Simulation summary

compound & system & method & remark & log₁₀ of the forward rate constant k$_{f}$ (s⁻¹) at 200 °C & log₁₀ of the forward rate constant k$_{f}$ (s⁻¹) at 300 °C & log₁₀ of the forward rate constant k$_{f}$ (s⁻¹) at 400 °C & log10 of the reverse rate constant in s⁻¹ at 300 °C, per site at unit coverages \\
\hline
CHC* dissociation into CH* and C* on Ru(0001) with 5.9 preadsorbed I atoms per nm² & periodic surface cell of 1.02 square nanometres & harmonic transition-state theory on rev-vdW-DF2 & this method missed its lab check on clean surfaces' barriers & 1.1 & 3.2 & 4.6 & 0.7 \\